[MnF(OH)(H$_{2}$O)$_{4}$]⁺ in aqueous solution (six-coordinate octahedral, quintet spin state) was studied in ωB97M-V/SMD//B3LYP-D4 with no outer waters, where its Mn IAO atomic charge equals 1.72 e, its intrinsic atomic orbital (IAO) partial charge of the F ligand equals -0.69 e, its IAO charge per coordinated H2O (avg.) equals 0.12 e, its OH ligand charge (IAO) equals -0.52 e, its IAO partial charge of the most positively charged hydrogen atom equals 0.440 e and its Mn spin population equals 3.84. Within ωB97M-V/SMD//B3LYP-D4 with no outer waters, [MnF$_{6}$]3- in aqueous media (six-coordinate octahedral, quintet spin state) is found to have a Mn IAO atomic charge of 1.79 e, a mean IAO partial charge on the F ligands of -0.80 e and a Mn spin population of 3.79. Within ωB97M-V/SMD//B3LYP-D4 with no outer waters, the aqueous species Mn(NH$_{3}$)$_{3}$(H$_{2}$O)$_{3}$³⁺ (six-coordinate octahedral, quintet spin state) is found to have a Mn IAO atomic charge of 1.70 e, an avg. IAO charge per bound NH3 of 0.30 e, an IAO charge per coordinated H2O (avg.) of 0.13 e, an IAO partial charge of the most positively charged hydrogen atom of 0.455 e and a Mn spin population of 4.01. Within ωB97M-V/SMD//B3LYP-D4 with no outer waters, [Mn(C$_{6}$H$_{4}$O$_{2}$)(H$_{2}$O)$_{4}$] in aqueous solution (octahedral, sextet, ligand bound by 2 phenolic O; ligand, in any protonation state: catecholate) is found to have a Mn IAO atomic charge of 1.42 e, an intrinsic atomic orbital charge on the catecholate ligand of -1.70 e, an IAO charge per coordinated H2O (avg.) of 0.07 e, an IAO partial charge of the most positively charged hydrogen atom of 0.429 e and a Mn spin population of 4.78.